Calculated properties

| crystal | space group | case | functional | remark | result |
|---|---|---|---|---|---|
| Co3Pt3Ni2 | Fmmm, no. 69 | - | N12 | - | near-Fermi-level density of states (DOS, window half-width ≈ 0.4 eV) 1.283 states/eV per atom; spin polarization ratio near the Fermi energy -59.51 %; largest atomic spin magnetic moment 1.833 Bohr magnetons |
| Rh2Sn3Pb | Fmm2, no. 42 | - | DFT-PBEsol | - | lowest zone-centre optic mode frequency (negative when imaginary) 83.91 cm-1 |
| Tl2GeCl5Br | I4mm, no. 107 | - | DFT-HSE06 | - | volume 28.7 A^3/atom |
| Ag3SiF7 | Cm, no. 8 | +1.5% biaxial strain parallel to (100) | DFT-PBEsol | - | E_strained − E_unstrained 1.515 meV atom⁻¹; half-trace of the in-plane stress tensor (compression negative) 1.158 GPa |
| ordered Ta0.75Nb0.25W | Cmmm, no. 65 | - | DFT-r2SCAN | - | computed band gap 0.00 eV |
| Nb2Mn3Si | R-3m | - | DFT-HSE06 | doubtful: the cells may be in different spin or electronic states, so their differences needn't come from the stated change; without LO-TO splitting | highest optical phonon frequency at Γ 453 cm-1 |
| ordered Mg0.25Cd0.25Hg0.5Te | P-42m, no. 111 | - | DFT-PBEsol | doubtful | c-axis κ_lat at 300 K 1.172 W/m-K |
| Ir5Ni | P4/mmm, no. 123 | - | r2SCAN+SOC | - | near-Fermi-level density of states (DOS, window half-width ≈ 0.2 eV) 0.948 states/eV per atom |
| ScHfRuCu | F-43m, no. 216 | - | DFT-PBEsol | - | Debye temperature from elastic constants 300.1 K |
| LaMnBiO6 | P312, no. 149 | - | DFT (LDA) | not the ground state | volume 13.5 A^3/atom |
| ZrRhNiGa | F-43m, no. 216 | - | DFT-HSE06 | - | computed band gap 0.00 eV |
| InAl2GaAsBi3 | Pm, no. 6 | at 1 GPa | DFT-PBEsol | - | volume 30.2 A^3/atom |